DFT results

r²SCAN predicts that B<sub>6</sub>BaLi<sub>2</sub>S<sub>12</sub>Sr (P1) (remark: doubtful: it includes the strain energy of another functional's geometry) has a formation energy referenced to the Cc phases of LiBaB<sub>3</sub>S<sub>6</sub> and LiSrB<sub>3</sub>S<sub>6</sub> of 0.303 meV atom⁻¹.